## V4AuCuC2 (space group P-6m2), (11-20) face, 7.2 Å film
HSE06 results
calculated band-gap energy: 0.0 eV

## InPd4Sb3, film with its surfaces parallel to the (010) planes, about 11 Å thick (on the ordered crystal's own axes), with Bi for the outermost Sb
mBEEF results
calculated band-gap energy: 0.0 eV

## La3AgO6 (space group P2/m), (110) face, 12.7 Å film
HSE06 results
calculated band-gap energy: 2.5 eV

## La2Os4GaCu3C2 (space group I4mm)
HSE06 results
calculated band-gap energy: 0.0 eV

## YTe2, film with its surfaces parallel to the (100) planes, about 11 Å thick, with Se for the outermost Te
HSEsol results
calculated band-gap energy: 0.0 eV

## RhPd8 (space group I4/mmm), (100) surface, 8.2 Å film
r2SCAN results
calculated band-gap energy: 0.0 eV

## Co2TlSe2 (space group I4/mmm), (101) face, 3.6 Å film
BEEF-vdW results
calculated band-gap energy: 0.0 eV

## ScW (space group P4/nmm), (100) face, 11.2 Å film
HSE06 results
calculated band-gap energy: 0.0 eV

## EuHg3 (space group P6_3/mmc), (0001) face, 7.6 Å film
HSE06 results
remark: not the ground state
calculated band-gap energy: 0.0 eV

## RbHgBiBr6 (space group P312), (11-20) face, 11.0 Å film
HSE06 results
calculated band-gap energy: 3.9 eV

## RuRh3 (space group I4/mmm)
r²SCAN+rVV10 results
calculated band-gap energy: 0.0 eV

## SrPb2O2Cl2 (space group C2/m), 2D slab, 3 layers
HISS results
calculated band-gap energy: 4.0 eV

## stibnite antimony(III) sulfide (space group Pnma)
r²SCAN+D3(BJ) results
calculated band-gap energy: 1.5 eV
measured: band gap = 1.7 eV (orthorhombic, 300 K)

## Cd5S2SeTe2 (space group Cm)
MS1 results
calculated band-gap energy: 0.8 eV

## ordered MgAs0.5P3.5 (space group P1)
r2SCAN results
calculated band-gap energy: 0.7 eV

## CdBiAsO5 (space group P-1)
HSE06 results
calculated band-gap energy: 4.4 eV